Simulation summary

According to r2SCAN+D3(BJ), In$_{5}$SbTe$_{9}$ (space group #157) has a mean atomic volume of 32.1 A^3/atom.
According to r²SCAN, AlIrO$_{4}$ (space group #109) has a mean atomic volume of 9.7 A^3/atom.
According to SCAN+rVV10, ordered KAl$_{0.5}$Ga$_{0.5}$Se$_{2}$ (space group #5) has a mean atomic volume of 29.1 A^3/atom.
At the r²SCAN level, Ca2CdAsSb (space group Cmc21) shows a mean atomic volume of 28.0 A^3/atom.
At the PBEsol level, PdV$_{5}$ (space group #12) shows a mean atomic volume of 13.2 A^3/atom.
At the PBEsol level, YGeS (space group P4/nmm) shows a mean atomic volume of 20.2 A^3/atom.
According to PET-OMat-S (machine-learned potential), Cd2MgZn5Te8 (space group Cm) has a mean atomic volume of 31.7 A^3/atom.
At the PBEsol level, AgLi$_{2}$AsSe$_{3}$S (space group #8) shows a mean atomic volume of 22.5 A^3/atom.
According to PBEsol, BiCuRb$_{2}$Cs$_{3}$Sb (space group #160) has a mean atomic volume of 41.4 A^3/atom.
According to PBEsol, L12 Co$_{3}$Cr (space group #221) (remark: doubtful) has a mean atomic volume of 10.2 A^3/atom.
According to MS2, Y$_{3}$PSb$_{2}$ (space group #69) has a mean atomic volume of 27.0 A^3/atom.
At the PET-MAD-S 1.6 (machine-learned potential) level, ordered Hf$_{5}$Zn$_{2}$Al$_{0.5}$Ga$_{0.5}$ (space group #65) shows a mean atomic volume of 18.8 A^3/atom.
At the PBEsol level, Mg2Pd2Pt4B (space group I4/mmm) shows a mean atomic volume of 14.4 A^3/atom.
According to r²SCAN, PbSnBeMgAs$_{4}$ (space group #82) has a mean atomic volume of 25.5 A^3/atom.
According to PBEsol, ordered OsSbTe$_{0.75}$S$_{0.25}$ (space group #1) has a mean atomic volume of 21.2 A^3/atom.
According to r²SCAN, ordered Hg$_{0.75}$Zn$_{0.25}$S (space group #8) has a mean atomic volume of 24.2 A^3/atom.